First-principles data

formula; space group; case; method; remark; common logarithm of the equilibrium pair formation constant at 100 °C (pairs over the product of unbound solutes, each normalised per host atom, at infinite dilution); common logarithm of the equilibrium pair formation constant at 400 °C (pairs over the product of unbound solutes, each normalised per host atom, at infinite dilution)
nickel monosilicide (NiSi); Pnma; Al–C complex, with Al substituting for Si and C sitting off-center in the Ni vacancy,, MnP prototype, 96 atoms in the defect-free supercell; RPBE on rescaled r2SCAN geometries; "not checked against measurements; may include binding to the vacancy beside C; the interaction reaches far, so further shells and periodic images may matter; only an order of magnitude, with no vibrational entropy"; 3.9; 2.5
Ru; P63/mmc; Si-Cl complex (substitutional Si and off-center substitutional Cl on two Ru sites), supercell with 96 lattice sites; PBEsol on rescaled r2SCAN geometries; "not checked against measurements; may include binding to the vacancy beside Cl; the interaction reaches far, so further shells and periodic images may matter; only an order of magnitude, with no vibrational entropy"; 4.9; 3.0
Mo; Im-3m; Si-C pair (Si on Mo's site and interstitial C), 108-site supercell; RPBE on rescaled r2SCAN geometries; "not checked against measurements; the interaction reaches far, so further shells and periodic images may matter; only an order of magnitude, with no vibrational entropy"; 8.1; 4.6
aluminium (Al); Fm-3m; interstitial N paired with Cu substituting for Al, 108 atoms in the defect-free supercell; PBEsol on rescaled r2SCAN geometries; "not checked against measurements; may not be converged with the k-mesh; only an order of magnitude, with no vibrational entropy"; 1.2; 1.2